Calculated properties

clean stepped Si(001)-2×1 with rebonded SB steps, reaction AsH3(g) → AsH2* + H* (dissociative adsorption) at the two atoms of the upper terrace's last dimer (bare Si and bare Si), slab model with a 4.73 nm² lateral cell / r²SCAN+rVV10 (remark: the steps were kept buckled, though a level form with spins is lower in some methods) / interatomic distance of the newly created As-Si bond in the reaction product 2.39 Å / interatomic distance of the newly created H-Si bond in the reaction product 1.49 Å